{"formula": "GaIn5P6 (100) surface", "sg": "C2", "case": "6.2 Å slab", "xc": "HSE06", "calculated band gap [eV]": 1.35}
{"formula": "Co3PtNi2", "sg": "P3m1", "case": "(11-20) surface, 3.8 Å film", "xc": "PBEsol", "calculated band gap [eV]": 0.00}
{"formula": "AgNaC2", "sg": "P4/mmm", "xc": "HSE06", "calculated band gap [eV]": 2.11}
{"formula": "MoVTa (100) surface", "sg": "P4/nmm", "case": "4.7 Å slab", "xc": "HSE06", "calculated band gap [eV]": 0.00}